Simulation summary

Q: What does r2SCAN with spin–orbit coupling give for conduction electrons in Ag1 Cl2 Cs1 (Cmcm, no. 63)?
A: The 900 K Seebeck coefficient when doped to 1e+18 carriers per cubic centimeter is -524 μV K⁻¹, the 900 K Seebeck coefficient when doped to 1e+19 carriers per cubic centimeter is -328 μV K⁻¹ and the 900 K Seebeck coefficient when doped to 1e+20 carriers per cubic centimeter is -148 μV K⁻¹.

Task: estimate the HSE06 with spin–orbit coupling result for conduction electrons in Ag4 Cd1 S7 Si2 (Cc, no. 9).
Answer: 900 K Seebeck coefficient when doped to 1e+18 carriers per cubic centimeter -458 μV K⁻¹, 900 K Seebeck coefficient when doped to 1e+19 carriers per cubic centimeter -264 μV K⁻¹ and 900 K Seebeck coefficient when doped to 1e+20 carriers per cubic centimeter -102 μV K⁻¹

Task: estimate the HSE06 with spin–orbit coupling result for electrons in Na3NpO4(OH)2 (Fdd2) (remark: The electrons are so heavy that they may hop rather than move in bands, which the calculation assumes).
Answer: 900 K Seebeck coefficient when doped to 1e+18 carriers per cubic centimeter -817 μV K⁻¹, 900 K Seebeck coefficient when doped to 1e+19 carriers per cubic centimeter -619 μV K⁻¹, 900 K Seebeck coefficient when doped to 1e+20 carriers per cubic centimeter -420 μV K⁻¹ and 900 K Seebeck coefficient when doped to 1e+21 carriers per cubic centimeter -215 μV K⁻¹

Q: What does r2SCAN with spin–orbit coupling give for electrons in LiP (P21/c) (remark: The undoped crystal's own electrons and holes change the coefficient by 10 μV/K or more up to 10¹⁸ per cm³ at 900 K, and the second set's often at heavier doping and lower temperature too. Those values hang on the gap, and on giving electrons and holes the same relaxation time. r2SCAN usually makes a gap too narrow. HSE06 gives these bands a gap of 1.49 eV)?
A: The 900 K Seebeck coefficient when doped to 1e+18 carriers per cubic centimeter is -595 μV K⁻¹, the 900 K Seebeck coefficient when doped to 1e+19 carriers per cubic centimeter is -440 μV K⁻¹, the 900 K Seebeck coefficient when doped to 1e+20 carriers per cubic centimeter is -258 μV K⁻¹ and the 900 K Seebeck coefficient when doped to 1e+21 carriers per cubic centimeter is -126 μV K⁻¹.

Q: What does r2SCAN with spin–orbit coupling give for holes in tetragonal TlSe (I4/mcm) (remark: The undoped crystal's own electrons and holes change the coefficient by 10 μV/K or more up to 10¹⁸ per cm³ at 300 K, up to 10¹⁹ at 600 K and up to 10²⁰ at 900 K, and the second set's often at heavier doping and lower temperature too. Those values, of which some even have their sign reversed, hang on the gap, and on giving electrons and holes the same relaxation time. r2SCAN usually makes a gap too narrow. HSE06 gives these bands a gap of 0.44 eV)?
A: The 900 K Seebeck coefficient when doped to 1e+18 carriers per cubic centimeter is -103 μV K⁻¹, the 900 K Seebeck coefficient when doped to 1e+19 carriers per cubic centimeter is -63 μV K⁻¹ and the 900 K Seebeck coefficient when doped to 1e+20 carriers per cubic centimeter is 122 μV K⁻¹.

Q: What does hybrid DFT (HSE06) give for hole transport in Bi2 I1 O4 Sm1 (P4/mmm, no. 123)?
A: The 900 K Seebeck coefficient when doped to 1e+18 carriers per cubic centimeter is 730 μV K⁻¹, the 900 K Seebeck coefficient when doped to 1e+19 carriers per cubic centimeter is 532 μV K⁻¹, the 900 K Seebeck coefficient when doped to 1e+20 carriers per cubic centimeter is 335 μV K⁻¹ and the 900 K Seebeck coefficient when doped to 1e+21 carriers per cubic centimeter is 156 μV K⁻¹.

Q: What does r2SCAN with spin–orbit coupling give for hole transport in Se1 Te1 Zn2 (P3m1, no. 156) (remark: The undoped crystal's own electrons and holes change the coefficient by 10 μV/K or more up to 10¹⁸ per cm³ at 900 K, and the second set's often at heavier doping and lower temperature too. Those values hang on the gap, and on giving electrons and holes the same relaxation time. r2SCAN usually makes a gap too narrow. HSE06 gives these bands a gap of 1.21 eV)?
A: The 900 K Seebeck coefficient when doped to 1e+18 carriers per cubic centimeter is 488 μV K⁻¹, the 900 K Seebeck coefficient when doped to 1e+19 carriers per cubic centimeter is 367 μV K⁻¹, the 900 K Seebeck coefficient when doped to 1e+20 carriers per cubic centimeter is 189 μV K⁻¹ and the 900 K Seebeck coefficient when doped to 1e+21 carriers per cubic centimeter is 74 μV K⁻¹.

Task: estimate the r2SCAN with spin–orbit coupling result for holes in ZnIn3AsSe4 (P1).
Answer: 900 K Seebeck coefficient when doped to 1e+18 carriers per cubic centimeter 676 μV K⁻¹, 900 K Seebeck coefficient when doped to 1e+19 carriers per cubic centimeter 480 μV K⁻¹, 900 K Seebeck coefficient when doped to 1e+20 carriers per cubic centimeter 288 μV K⁻¹ and 900 K Seebeck coefficient when doped to 1e+21 carriers per cubic centimeter 127 μV K⁻¹

Q: What does HSE06 with spin–orbit coupling give for conduction electrons in Al1 Cu2 In1 S2 Se2 (C2, no. 5)?
A: The 900 K Seebeck coefficient when doped to 1e+18 carriers per cubic centimeter is -423 μV K⁻¹, the 900 K Seebeck coefficient when doped to 1e+19 carriers per cubic centimeter is -232 μV K⁻¹ and the 900 K Seebeck coefficient when doped to 1e+20 carriers per cubic centimeter is -88 μV K⁻¹.

Q: What does HSE06 with spin–orbit coupling give for holes in Sr6Y2Ga4O15 (C2) (remark: The holes are so heavy that they may hop rather than move in bands, which the calculation assumes)?
A: The 900 K Seebeck coefficient when doped to 1e+18 carriers per cubic centimeter is 864 μV K⁻¹, the 900 K Seebeck coefficient when doped to 1e+19 carriers per cubic centimeter is 666 μV K⁻¹, the 900 K Seebeck coefficient when doped to 1e+20 carriers per cubic centimeter is 468 μV K⁻¹ and the 900 K Seebeck coefficient when doped to 1e+21 carriers per cubic centimeter is 270 μV K⁻¹.

Task: estimate the r2SCAN with spin–orbit coupling result for conduction electrons in Mo1 O8 P2 (P21212, no. 18) (remark: The electrons are so heavy that they may hop rather than move in bands, which the calculation assumes).
Answer: 900 K Seebeck coefficient when doped to 1e+18 carriers per cubic centimeter -817 μV K⁻¹, 900 K Seebeck coefficient when doped to 1e+19 carriers per cubic centimeter -619 μV K⁻¹, 900 K Seebeck coefficient when doped to 1e+20 carriers per cubic centimeter -420 μV K⁻¹ and 900 K Seebeck coefficient when doped to 1e+21 carriers per cubic centimeter -219 μV K⁻¹

Task: estimate the r2SCAN with spin–orbit coupling result for conduction electrons in O3 Sc2 (R-3c, no. 167).
Answer: 900 K Seebeck coefficient when doped to 1e+18 carriers per cubic centimeter -872 μV K⁻¹, 900 K Seebeck coefficient when doped to 1e+19 carriers per cubic centimeter -674 μV K⁻¹, 900 K Seebeck coefficient when doped to 1e+20 carriers per cubic centimeter -475 μV K⁻¹ and 900 K Seebeck coefficient when doped to 1e+21 carriers per cubic centimeter -278 μV K⁻¹

Q: What does HSE06 with spin–orbit coupling give for hole transport in Cd1 Mg1 O2 (R-3m, no. 166)?
A: The 900 K Seebeck coefficient when doped to 1e+18 carriers per cubic centimeter is 887 μV K⁻¹, the 900 K Seebeck coefficient when doped to 1e+19 carriers per cubic centimeter is 689 μV K⁻¹, the 900 K Seebeck coefficient when doped to 1e+20 carriers per cubic centimeter is 490 μV K⁻¹ and the 900 K Seebeck coefficient when doped to 1e+21 carriers per cubic centimeter is 292 μV K⁻¹.

Task: estimate the r2SCAN with spin–orbit coupling result for hole transport in C1 N2 Pb1 (Pnma, no. 62).
Answer: 900 K Seebeck coefficient when doped to 1e+18 carriers per cubic centimeter 794 μV K⁻¹, 900 K Seebeck coefficient when doped to 1e+19 carriers per cubic centimeter 596 μV K⁻¹, 900 K Seebeck coefficient when doped to 1e+20 carriers per cubic centimeter 398 μV K⁻¹ and 900 K Seebeck coefficient when doped to 1e+21 carriers per cubic centimeter 203 μV K⁻¹

Q: What does r2SCAN with spin–orbit coupling give for electrons in Ba2AuN (R-3m) (remark: The undoped crystal's own electrons and holes change the coefficient by 10 μV/K or more up to 10¹⁸ per cm³ at 600 K and up to 10¹⁹ at 900 K, and the second set's often at heavier doping and lower temperature too. Those values hang on the gap, and on giving electrons and holes the same relaxation time. r2SCAN usually makes a gap too narrow. HSE06 gives these bands a gap of 0.93 eV)?
A: The 900 K Seebeck coefficient when doped to 1e+18 carriers per cubic centimeter is -215 μV K⁻¹, the 900 K Seebeck coefficient when doped to 1e+19 carriers per cubic centimeter is -334 μV K⁻¹, the 900 K Seebeck coefficient when doped to 1e+20 carriers per cubic centimeter is -210 μV K⁻¹ and the 900 K Seebeck coefficient when doped to 1e+21 carriers per cubic centimeter is -83 μV K⁻¹.

Task: estimate the r2SCAN with spin–orbit coupling result for hole transport in 3R-MoSeS (remark: The undoped crystal's own electrons and holes change the coefficient by 10 μV/K or more up to 10¹⁸ per cm³ at 900 K, and the second set's often at heavier doping and lower temperature too. Those values hang on the gap, and on giving electrons and holes the same relaxation time. r2SCAN usually makes a gap too narrow. HSE06 gives these bands a gap of 1.33 eV).
Answer: 900 K Seebeck coefficient when doped to 1e+18 carriers per cubic centimeter 324 μV K⁻¹, 900 K Seebeck coefficient when doped to 1e+19 carriers per cubic centimeter 411 μV K⁻¹, 900 K Seebeck coefficient when doped to 1e+20 carriers per cubic centimeter 226 μV K⁻¹ and 900 K Seebeck coefficient when doped to 1e+21 carriers per cubic centimeter 84 μV K⁻¹